Calculated properties

Task: estimate the DD-r2SCANH with spin-orbit coupling result for norsethite BaMgC₂O₆ [R3̄c].
Answer: calculated band gap Eg 8.6 eV

Task: estimate the r2SCAN0 result for MgKP₃O₉ [P6̄c2].
Answer: calculated band gap Eg 8.2 eV

Q: What does HSE06 give for Sr2InBSe5 [Pmc21]?
A: The calculated band gap Eg is 2.3 eV.

Task: estimate the HSE06 with spin-orbit coupling result for TaCuS₂ [R3m].
Answer: calculated band gap Eg 0.2 eV

Task: estimate the r2SCAN+rVV10 result for Al₃BO₆ [Pnma].
Answer: calculated band gap Eg 6.5 eV

Task: estimate the r2SCAN+rVV10 result for RhMg₂H₅ [I4mm].
Answer: calculated band gap Eg 0.3 eV

Task: estimate the HSE06 result for CaPdCl4 [P-421m].
Answer: calculated band gap Eg 1.9 eV

Q: What does HSE06 give for UCs₂O₄ [I4/mmm]?
A: The calculated band gap Eg is 3.8 eV.

Task: estimate the HSE06 result for CsKSe [F-43m].
Answer: calculated band gap Eg 2.7 eV

Task: estimate the r2SCAN+U result for V₅Sc₂O₈ [P2].
Answer: calculated band gap Eg 1.8 eV

Q: What does PBE0 give for magnesite (MgCO3) [R-3c]?
A: The calculated band gap Eg is 8.0 eV.

Q: What does HSEsol give for Li2CaSiO4 [I-42m]?
A: The calculated band gap Eg is 7.3 eV.

Q: What does PBE0 give for Li₄SiO₄ [P4̄3n]?
A: The calculated band gap Eg is 8.3 eV.

Task: estimate the GGA-PBE result for HfCs₂Te₃ [Cmcm].
Answer: calculated band gap Eg 1.0 eV

Task: estimate the GGA-PBE result for Co₆Fe₄ZrLi [P4/mmm].
Answer: calculated band gap Eg 0.0 eV

Q: What does GGA-PBE give for Pd₃U₃Sb₄ [I4̄3d]?
A: The calculated band gap Eg is 0.0 eV.

Task: estimate the r²SCAN result for CsSmSn [P4/nmm] (remark: 4f levels left out).
Answer: calculated band gap Eg 0.2 eV

Task: estimate the GGA-PBE result for Bi3O3ClF2 [P4/nmm].
Answer: calculated band gap Eg 3.0 eV

Q: What does r²SCAN give for In₃Pt₃NdLi₂ [Amm2] (remark: 4f levels left out)?
A: The calculated band gap Eg is 0.0 eV.

Q: What does HSE06 give for HgH2 [Cmc21]?
A: The calculated band gap Eg is 3.5 eV.

Task: estimate the HSE06 result for NpNaGeO₆ [P312].
Answer: calculated band gap Eg 2.9 eV

Task: estimate the HSE06 result for Tl2Pt3O4 [I4/mmm].
Answer: calculated band gap Eg 0.3 eV

Q: What does r²SCAN give for Sc2Au [Pnma]?
A: The calculated band gap Eg is 0.0 eV.

Q: What does HSE06 give for FeAs₄ [C2/m]?
A: The calculated band gap Eg is 0.7 eV.

Q: What does r²SCAN give for Fe₃Nb₂Si [P6₃/mmc]?
A: The calculated band gap Eg is 0.0 eV.

Q: What does GGA-PBE give for YV2Si2 [I4/mmm]?
A: The calculated band gap Eg is 0.0 eV.

Task: estimate the HSE06 result for SbBS₃ [P2₁3].
Answer: calculated band gap Eg 2.9 eV

Task: estimate the HSE06 result for Rb3OBr [Pm-3m].
Answer: calculated band gap Eg 1.6 eV

Task: estimate the HSE06 result for BiGaB₂O₆ [C2].
Answer: calculated band gap Eg 5.6 eV

Q: What does r²SCAN give for MnInZrF9 [P3m1]?
A: The calculated band gap Eg is 2.9 eV.

Task: estimate the HSE06 result for InCuCs₂Cl₆ [Imm2].
Answer: calculated band gap Eg 1.9 eV

Q: What does r²SCAN give for CrTl₂F₆ [P3̄m1]?
A: The calculated band gap Eg is 0.6 eV.